DFT results

According to r2SCAN on r2SCAN+rVV10 geometries, a surface Hf atom (bonded to 6 O, and to O of the adsorbate; 1.6 Å below the adsorbate-free surface's top heavy atom; one of 2 alike) beside intact adsorbed Si(OEt)4 on hydroxylated monoclinic HfO₂ (-111) facet with 2.3 terminal OH and 2.3 μ-OH groups per nm² (adsorbate coverage of 0.76 per nm²) has a Bader effective charge of hafnium in the ground state of 2.66 e, a Hf Bader charge (core-hole state, incl. hole charge) of 2.81 e and a difference between the highest and lowest initial-state Hf 4f7/2 shifts of like atoms of 0.13 eV.